{"formula": "zinc-blende AlAs", "case": "vanadium at the Al position", "xc": "DD-RSH-CAM", "distance between V and its nearest neighbor As in the 0 charge state [Å]": 2.48, "V dopant offset from the lattice site at q = 0 [Å]": 0.06, "distance between V and its nearest neighbor As in the -1 charge state [Å]": 2.54, "V dopant offset from the lattice site at q = -1 [Å]": 0.11}